First-principles data

1. amorphous SiO2 with 4.1 F per nm², etch step (*O)3SiF + CHF3(g) → (*O)2SiF2 + *OCHF2 (CHF3 breaking the Si-O back bond), at the Si that starts bonded to F at 1.56, O at 1.61, O at 1.62 and O at 1.64 Å, whose 1.64 Å bond breaks, 1.45 nm² cell: HSE06-D3(BJ)//r2SCAN+rVV10 with a ωB97M-V cluster correction (remark: not checked against measurements; one patch of a glass that a learned potential made; one site of one small amorphous model; the surface is metastable, as it has a lower form) binding energy of the reactant to the surface (negative if bound) -0.32 eV, product energy minus the sum of the isolated reactant energies -1.28 eV
2. fluorine-terminated silicon (110) with one Si-F bond per top-layer atom, etch step (*Si)(*SiF)SiF2 + H2O(g) → (*Si)SiF2(OH) + *SiHF (H2O breaking the Si-Si chain bond; once the site has reacted with 1 F2), 1.25 nm² surface cell: r2SCAN+rVV10 (remark: not checked against measurements) binding energy of the reactant to the surface (negative if bound) -0.53 eV, product energy minus the sum of the isolated reactant energies -0.91 eV, energy change on forming the product from the separated reactants at the most favourable site identified -0.99 eV